First-principles data

We ran GGA-PBEsol on MoWO6 (P4mm) (+1.5% uniaxial strain along [100]) and found that its strain energy E_s is 1.966 meV per atom and its uniaxial tensile stress (negative in compression) is 3.193 GPa.